Computed values

HSE06 (relaxed in HSE06) predicts that N on O's site in amorphous InGaZnO4 of low density (5.24 g/cm³) (at an O site originally bonded to Ga at 1.86 Å, Ga at 1.88 Å, Zn at 2.04 Å) (remark: a learned potential made the glass; not checked against measurements, and a related check on crystals missed; one site in one model) has an energy change on filling the oxygen vacancy from ½N₂ (charge 0 before and -1 after, Fermi level at the conduction band edge, negative if favourable) of -0.34 eV and an energy change on filling the oxygen vacancy from ½N₂ (charge +2 before and -1 after, Fermi level at the conduction band edge, negative if favourable) of 0.04 eV.